Simulation summary

Na3Cl2Br (P-3m1) was studied in PBEsol (remark: without LO-TO splitting), where its highest-frequency Γ mode without LO–TO splitting equals 227 cm-1.

Within CHGNet 0.3.0 (machine-learned potential), Y2CrAlO6 (yttrium chromium aluminum oxide) (P4/mmm) (remark: not the ground state; without LO-TO splitting) is found to have a highest-frequency Γ mode without LO–TO splitting of 897 cm-1.

Within SevenNet-0 (machine-learned potential), Y3In2N5 (yttrium indium nitride) (Immm) (remark: without LO-TO splitting) is found to have a highest-frequency Γ mode without LO–TO splitting of 506 cm-1.

Within r²SCAN, Na9PTe3 (Pm-3m) (remark: without LO-TO splitting) is found to have a highest-frequency Γ mode without LO–TO splitting of 263 cm-1.

Within MACE-MPA-0 (machine-learned potential), MnRhIr6 intermetallic (Fmmm) (remark: without LO-TO splitting) is found to have a highest-frequency Γ mode without LO–TO splitting of 208 cm-1.

BaLa2Co intermetallic (R-3m) was studied in r²SCAN (remark: without LO-TO splitting), where its highest-frequency Γ mode without LO–TO splitting equals 140 cm-1.

LaMnSiN (P4/nmm) was studied in PBEsol (remark: without LO-TO splitting), where its highest-frequency Γ mode without LO–TO splitting equals 723 cm-1.

LaPt2Ga intermetallic (P63/mmc) was studied in SevenNet-0 (machine-learned potential) (remark: without LO-TO splitting), where its highest-frequency Γ mode without LO–TO splitting equals 167 cm-1.

Within MACE-MPA-0 (machine-learned potential), In3AlNSb3 (P3m1) (remark: without LO-TO splitting) is found to have a highest-frequency Γ mode without LO–TO splitting of 489 cm-1.

Within SevenNet-l3i5 (machine-learned potential), SrS4 (strontium sulfide) (C2/c) (remark: without LO-TO splitting) is found to have a highest-frequency Γ mode without LO–TO splitting of 481 cm-1.

Zn2AuAl (P4/mmm) was studied in MACE-MPA-0 (machine-learned potential) (remark: without LO-TO splitting), where its highest-frequency Γ mode without LO–TO splitting equals 203 cm-1.

PbZn4S3Se2 (Imm2) was studied in PET-MAD-S 1.6 (machine-learned potential) (remark: without LO-TO splitting), where its highest-frequency Γ mode without LO–TO splitting equals 307 cm-1.

Within r²SCAN+D3(BJ), C2H5N7O4 (P21/c) (at p = 0.5 GPa) (remark: without LO-TO splitting) is found to have a highest-frequency Γ mode without LO–TO splitting of 3427 cm-1.

Pt2PbSn intermetallic (Fdd2) was studied in r²SCAN (remark: without LO-TO splitting), where its highest-frequency Γ mode without LO–TO splitting equals 189 cm-1.

Within SevenNet-0 (machine-learned potential), Nb2Cr4Mo3 intermetallic (P-3m1) (remark: without LO-TO splitting) is found to have a highest-frequency Γ mode without LO–TO splitting of 229 cm-1.

Hf2Ti2IrCu intermetallic (P4/mmm) was studied in PBEsol (remark: without LO-TO splitting), where its highest-frequency Γ mode without LO–TO splitting equals 317 cm-1.